Within HSE06, a Ga atom (bonded to 3 N at 1.83 to 1.87 Å; 2.3 Å from the defect's centre; 0.6 Å into the GaN from the interface at the Ga face (0001) of GaN) at an N vacancy (charge +3; 1.4 Å into the GaN from the interface at the Ga face (0001) of GaN) in a stack of Si3N4/GaN (polar faces) (remark: one small model of the interface) is found to have a ground-state IAO charge of Ga of 0.87 e. Within HSE06, a Ga atom (bonded to 3 N at 1.98 to 2.11 Å and 1 Ga at 2.68 Å; 1.8 Å from the defect's centre; 5.9 Å into the Al0.25Ga0.75N from the interface at the Ga face (0001) of Al0.25Ga0.75N) at an N vacancy (charge -1; 6.1 Å into the Al0.25Ga0.75N from the interface at the N face (000-1) of Al0.25Ga0.75N) in a stack of Al2O3/Al0.25Ga0.75N(0001) (remark: one small model of the interface; the glass has partly ordered) is found to have a ground-state IAO charge of Ga of 0.53 e. A Ga atom (bonded to 1 H at 1.78 Å and 4 N at 1.98 to 2.02 Å; bonded to the added H; 4.0 Å into the GaN from the interface at the N face (000-1) of GaN) at interstitial H (charge -1; 4.6 Å into the GaN from the interface at the N face (000-1) of GaN) in a stack of SiO2/GaN (polar faces) was studied in HSE06 (remark: one small model of the interface), where its ground-state IAO charge of Ga equals 0.81 e. A Ga atom (bonded to 4 N at 1.93 to 2.02 Å; 1.6 Å into the GaN from the interface at the N face (000-1) of GaN) in a stack of HfO2/GaN(0001) was studied in HSE06 (remark: one small model of the interface), where its ground-state IAO charge of Ga equals 0.82 e.